Calculated properties

[r²SCAN+rVV10] Tl2MgUSe4 (thallium magnesium uranium selenide) (P2/m): magnetic moment = 0.00 μB per atom